First-principles data

| Crystal | Symmetry | System | Theory | Result |
|---|---|---|---|---|
| Mg3BeN2O | P4/mmm | - | PBEsol | elastic constant C33 321.4 GPa; elastic constant C44 43.42 GPa; Poisson's ratio (Hill average) 0.267; longitudinal speed of sound in a polycrystal 8.816 km/s; transverse speed of sound in a polycrystal 4.973 km/s; elastic Debye temperature 758.4 K |
| C14H8S2 | P21/c | at 2 GPa | r²SCAN+D3(BJ) | volume 9.6 Å³/atom |